Computed values

compound  symmetry  system  method  remark  E_form [eV]
Sc₂Ge₂Te₅  P-3m1  neutral Va_Te defect (next to 3 Sc), 36-atom supercell, referenced to the pure elements  rev-vdW-DF2  -  3.4
AgInTe₂  R3m  neutral Va_Te defect (next to 1 Ag and 3 In), 28-atom supercell, referenced to the pure elements  PBEsol  doubtful: it includes the strain energy of another functional's geometry  2.4
L12 TaIr₃  -  neutral Cᵢ defect, 32-atom supercell, Ir-rich conditions  LDA  doubtful: it includes the strain energy of another functional's geometry  1.5
Zn₂HfSnO₆  R3  neutral Va_Zn defect (site 2 of 2), 40-atom supercell, referenced to the pure elements  PET-OMat-S+D3(BJ) (machine-learned potential)  -  5.3
HfSiC2  P3m1  neutral Si-on-C antisite (next to 1 Hf and 3 Si), 32-atom cell, from the pure elements  PBEsol  doubtful: it includes the strain energy of another functional's geometry  1.4
Ti₂SnCN₂  P3m1  neutral Va_N defect (next to 6 Ti), 24-atom supercell, referenced to the pure elements  PET-MAD-S 1.6 (machine-learned potential)  -  3.7
Ga2Al2N3P  P3m1  neutral N-on-P antisite, 32-atom cell, from the pure elements  PBEsol  -  -2.3
NbWS₂Se₂  -  neutral Va_W defect in a sheet, 36-atom supercell, referenced to the pure elements  MACE-MPA-0 (machine-learned potential)  -  3.8